Computed values

We ran r2SCAN with HSE06 band edges on W on Al's site in InAl3As4 (space group P-43m) (an ordered alloy) (remark: such peaks were too low in GaN) and found that its luminescence band maximum for radiative capture of a hole by the defect with charge 0 is 1.11 eV. When a Pb_Al center in α-AlF₃ (space group R3̄c) is calculated with r2SCAN with HSE06 band edges (remark: such peaks were too low in GaN; this method missed its lab check on levels), the emission peak energy for radiative electron capture in charge state 0 is 3.80 eV. We ran r2SCAN with HSE06 band edges on a Taᵢ center in luzonite-type Ga₃AlAs₄ (ordered alloy) (remark: a lower state may be missing; such peaks were too low in GaN) and found that its luminescence band maximum for radiative capture of a hole by the defect with charge +1 is 0.67 eV. When a K_Mo center in 2H-MoTe₂ (space group P6₃/mmc) is calculated with r2SCAN+rVV10 with HSE06 band edges (remark: such peaks were too low in GaN), the luminescence band maximum for radiative capture of a hole by the defect with charge -2 is 0.66 eV. When Bi on Al's site in Al8SbAs7 (space group F-43m) (an ordered alloy, on the 16e site with 4 As neighbours at a mean 2.48 Å) is calculated with r2SCAN with HSE06 band edges (remark: such peaks were too low in GaN), the emission peak energy for radiative electron capture in charge state +1 is 0.77 eV. When Cu on Nb's site in B-Nb2O5 (space group C2/c) is calculated with r2SCAN with HSE06 band edges (remark: such peaks were too low in GaN; this method missed its lab check on levels), the luminescence band maximum for radiative capture of a hole by the defect with charge -3 is 1.70 eV. When Rh on Mg's site in MgZnO2 (space group Pmc21) (an ordered alloy) is calculated with r2SCAN with HSE06 band edges (remark: such peaks were too low in GaN), the luminescence band maximum for radiative capture of a hole by the defect with charge 0 is 0.94 eV. When a Ru_Al center in normal spinel MgAl₂O₄ is calculated with r2SCAN with HSE06 band edges (remark: such peaks were too low in GaN), the emission peak energy for radiative electron capture in charge state +1 is 3.22 eV. We ran r2SCAN+rVV10 with HSE06 band edges on an Ag_Mo center in 2H-MoSe₂ (remark: a charge may not be stable; such peaks were too low in GaN) and found that its luminescence band maximum for radiative capture of a hole by the defect with charge -2 is 1.00 eV. When interstitial Ar in ScAl7N8 (space group Cm) (an ordered alloy) is calculated with r2SCAN with HSE06 band edges (remark: the carriers may be the host's own; a lower state may be missing; a charge may not be stable; not converged with the cell's size; such peaks were too low in GaN), the emission peak energy for radiative electron capture in charge state +1 is 2.41 eV. When a Pdᵢ center in α-BeO is calculated with r2SCAN with HSE06 band edges (remark: a lower state may be missing; such peaks were too low in GaN), the emission peak energy for radiative electron capture in charge state +1 is 4.09 eV.